First-principles data

theta-tantalum nitride (P-6m2) by r2SCAN -> energy given off on taking up solid Ni 0.00 eV per Ni atom, mass that the first step takes up as Ni 0.0 %
P63/mmc La(0001) on P21/c MoO2(100), fit 3 by r2SCAN+rVV10 -> work of separation 2.57 J/m², shortest distance across 2.28 Å, contact potential -0.894 eV
SrS(100) on top of MoSe<sub>2</sub>(0001) by r2SCAN+rVV10 with HSE06 band edges -> valence offset (film less substrate) 0.227 eV, conduction offset (film less substrate) 2.24 eV
ZnGa<sub>2</sub>O<sub>4</sub>(100) with a monoclinic Ga<sub>2</sub>O<sub>3</sub>(100) overlayer by r2SCAN+rVV10 -> work of separation 1.25 J/m², shortest distance across 1.85 Å, interface dipole 0.476 eV